Computed values

| formula | symmetry | case | functional | remark | substitution energy [eV] |
|---|---|---|---|---|---|
| Mg2Zn5S7 (magnesium zinc sulfide) | R3m, rhombohedral | Li at the Zn position (LiZn) (site 5 of 5), 1 in 15 | PBEsol+D3(BJ) | doubtful: it includes the strain energy of another functional's geometry | 0.44 |
| ZnGeAs2 | P-4m2, tetragonal | Sn at the Ge position (SnGe), 1 in 8 | r²SCAN | - | -0.19 |
| Hf6O (hafnium oxide) | C2/m, monoclinic | N at the O position (NO), 1 in 4 | r²SCAN+rVV10 | doubtful: it includes the strain energy of another functional's geometry | 1.79 |
| TiNbWCo9 | Amm2 | Ir substituting for Co (next to 8 Co, 2 Nb and 2 W), 1 in 18 | MACE-MPA-0 (machine-learned potential) | - | -0.33 |
| Zr6CoSn2 intermetallic | P-62m, hexagonal | Sc at the Zr position (ScZr) (13-fold site), 1 in 18 | MACE-MPA-0 (machine-learned potential) | - | 0.03 |
| NiCuSn2 intermetallic | Pmma, orthorhombic | Li at the Ni position (LiNi), 1 in 8 | r²SCAN | - | 0.12 |
| TaNbMo6 intermetallic | P4/mmm, tetragonal | Hf at the Nb position (HfNb), 1 in 4 | PBEsol | - | 0.18 |
| Sr2Pt3AgGe4 (strontium platinum silver germanide) | C222, orthorhombic | In at the Ge position (InGe) (site 3 of 3), 1 in 12 | HSE06 | - | 0.06 |
| Pt5Sn2 intermetallic | P4/mmm, tetragonal | Au at the Pt position (AuPt) (12-fold site), 1 in 20 | PBEsol | - | 0.53 |
| LaPdNi3B (lanthanum palladium nickel boride) | P6/mmm, hexagonal | Mn at the Ni position (MnNi), 1 in 18 | PET-OMat-S (machine-learned potential) | - | 0.67 |
| Ti4Co7Ge6 | Im-3m | Ta substituting for Ti, 1 in 8 | PBEsol | - | 0.96 |
| SnZnS2 | - | In substituting for Zn in a sheet, 1 in 8 | PBEsol | - | 1.04 |
| Cu3Zn intermetallic | I4/mmm, tetragonal | Ag at the Cu position (AgCu) (site 2 of 2), 1 in 24 | r²SCAN+rVV10 | - | 0.45 |
| Yb2CN2O2 | P-3m1, trigonal | B at the C position (BC), 1 in 4 | PBEsol | doubtful: the run may have ended in a false, metastable or unconverged electronic or spin state | 0.57 |
| RuIr2NiAl4 intermetallic | P4mm, tetragonal | Pt at the Ir position (PtIr) (14-fold site), 1 in 8 | AM05 | doubtful: it includes the strain energy of another functional's geometry | 0.17 |
| ScPtPdNi intermetallic | Pmmm, orthorhombic | Fe at the Pd position (FePd), 1 in 8 | SevenNet-0 (machine-learned potential) | - | 0.85 |
| HfW2TiSi4 (hafnium tungsten titanium silicide) | Pm, monoclinic | Sb at the Si position (SbSi) (site 1 of 4), 1 in 16 | PBEsol | - | 2.35 |
| TiNbMoAl intermetallic | P4mm, tetragonal | Hg at the Al position (HgAl), 1 in 8 | HSE06 | - | 1.15 |
| FeNiAl2 intermetallic | P4/mmm, tetragonal | Au at the Ni position (AuNi), 1 in 8 | HSE06 | - | 0.74 |
| LaPdAl11 intermetallic | C2/m, monoclinic | Ni at the Pd position (NiPd), 1 in 4 | PBEsol | - | 0.63 |
| RuAl2 | I4/mmm | Cd substituting for Al, 1 in 32 | PET-MAD-S 1.6 (machine-learned potential) | - | 1.73 |
| Heusler MnRh2Al | - | Cr at the Mn position (CrMn), 1 in 8 | PET-OMat-S (machine-learned potential) | - | 0.56 |
| NaCl-type CdSe | - | Si at the Se position (SiSe), 1 in 16 | TM | doubtful: it includes the strain energy of another functional's geometry | 3.51 |
| Zr6NO | P-31c, trigonal | P at the O position (PO), 1 in 4 | SevenNet-0 (machine-learned potential) | - | 3.27 |
| MgAu5Bi intermetallic | P4/mmm, tetragonal | Ag at the Au position (AgAu) (12-fold site), 1 in 20 | PBEsol | - | 0.17 |
| 6H-BaFeO3 | P6_3/mmc, hexagonal | Re at the Fe position (ReFe) (site 1 of 2), 1 in 6 | r²SCAN | - | -1.72 |
| Ba2Ag4Ga3Al intermetallic | C222, orthorhombic | Cd at the Ag position (CdAg) (site 1 of 3), 1 in 12 | HSE06 | doubtful: the cells may differ in a second way, such as a distortion that only some of them made, so their differences needn't come from the stated change | -0.28 |
| γ-GaSe | - | In at the Ga position (InGa) (site 2 of 2), 1 in 14 | r²SCAN+rVV10+SOC | doubtful: it includes the strain energy of another functional's geometry | 0.15 |
| La5Ir2Sn intermetallic | Fmmm, orthorhombic | Al at the Sn position (AlSn), 1 in 4 | r²SCAN | - | 1.52 |
| cubic quadruple perovskite LaMn7O12 | - | Co at the Mn position (CoMn) (4-fold site), 1 in 14 | HSE06 | doubtful: it includes the strain energy of another functional's geometry | 1.72 |
| Ti2C (titanium carbide) | I4_1/amd, tetragonal | vanadium at the Ti position, 1 in 16 | r²SCAN+SOC | - | 0.51 |
| Cu2CdSiS2Se2 | C2, monoclinic | Bi at the Cd position (BiCd), 1 in 4 | HSE06 | doubtful: it includes the strain energy of another functional's geometry | 2.46 |